First-principles data

the aqueous cleavage of the Ge-Si bond of GeH3-SiH3 (a cluster model of SiGe) by water, 3 further explicit waters, in pure water, direct path with no adduct by r²SCAN-D4/SMD//B3LYP-D4 (remark: this method missed its lab check) → Gibbs energy of the reactant complex relative to the separated reactants (25 °C) 21.5 kJ/mol, Gibbs energy of the first transition state relative to the separated reactants (Ge-O forms and Ge-Si breaks, 25 °C) 195.5 kJ/mol, Gibbs energy of the intermediate relative to the separated reactants (with the bond broken and a new group on the center, 25 °C) 172.5 kJ/mol, Gibbs energy of the product complex relative to the separated reactants (25 °C) 19.3 kJ/mol
aqueous scission of the silicon–oxygen bond in Si(OSiH$_3$)$_2$F-OSiH$_3$ (a molecular model for SiO$_2$) by HF in the presence of H$_3$O⁺, 3 more waters included explicitly, 1 mol dm⁻³ etchant with its components already associated, proceeds associatively by DLPNO-CCSD(T)/CBS//B3LYP-D4 plus ωB97M-V/SMD solvation (remark: this method missed its lab check) → Gibbs energy of the reactant complex relative to the separated reactants (25 °C) 36.2 kJ/mol, Gibbs energy of the first transition state relative to the separated reactants (Si-F forms and H transfer, 25 °C) 76.2 kJ/mol, Gibbs energy of the first intermediate relative to the separated reactants (adduct, 25 °C) 62.0 kJ/mol, Gibbs energy of the second transition state relative to the separated reactants (H transfer, 25 °C) 64.5 kJ/mol, Gibbs energy of the second intermediate relative to the separated reactants (adduct, 25 °C) 53.9 kJ/mol, Gibbs energy of the product complex relative to the separated reactants (25 °C) 26.4 kJ/mol